Calculated properties

PBEsol ΔSCF on r2SCAN+rVV10 geometries run on bare Co(0001), surface Co atom (bonded to 9 Co, and to Cl of the adsorbate; 0.1 Å above the adsorbate-free surface's top heavy atom; one of 7 alike) beside reacted Si2Cl6 (split into Cl3Si2 (on Co) and 3 × Cl (on Co)), coverage 1.19 per nm² (remark: its lab check passed, but had no case like this; other products may be lower; about the mean of a spin-split line) finished: core-level Co 2p3/2 binding-energy shift (relative to the substrate's own line) = -0.28 eV
r2SCAN ΔSCF on r2SCAN+rVV10 geometries run on bare CoSi2(111), ending in a Si-Co-Si trilayer, surface Co atom (bonded to 7 Si, and to Si of the adsorbate; 0.5 Å below the adsorbate-free surface's top heavy atom) beside reacted SiH3Cl (split into SiH3 (on Co and Si) and Cl (on Co and Si)), coverage 0.91 per nm² (remark: its lab check passed, but had no case like this; other products may be lower) finished: core-level Co 2p3/2 binding-energy shift (relative to the substrate's own line) = 0.32 eV, initial-state part of the Co 2p3/2 shift (relative to the substrate's own line) = 0.34 eV, final-state (screening) part of the Co 2p3/2 shift (relative to the substrate's own line) = -0.02 eV
RPBE ΔSCF on r2SCAN+rVV10 geometries run on O-covered Ir(111) (0.25 ML, fcc sites, 2×2), Co atom (bonded to H, 5 C and Co) of intact adsorbed dicobalt hexacarbonyl tert-butylacetylene, surface concentration Γ = 0.98 nm⁻² (remark: not checked against measurements; at best metastable, as a reacted form is lower; less sure for a transition metal in a compound) finished: core-level Co 2p3/2 binding-energy shift (relative to Co bonded to 5 C and Co in gaseous CCTBA, after adding the adsorbate-free surface's work function) = -0.90 eV